Simulation summary

compound; symmetry; method; result
Sc2MgO; R-3m; DFT (r2SCAN); "ε1 at 633 nm -0.03; imaginary relative permittivity (2nk) at 633 nm 15"
AgAu3Ga2; C2/c, no. 15; DFT (r2SCAN); Fermi-level density of states 0.28 per eV per atom
YCuAuGe2; I-4m2, no. 119; DFT (r2SCAN); worst-axis ρ0λ 22.4 ×10⁻¹⁶ Ω m²
SmNiGa2; Cmmm, no. 65; DFT (r2SCAN); "L* (CIELAB colour) 73; a* 1; CIE 1976 b* coordinate 7; CIELAB chroma C* 7"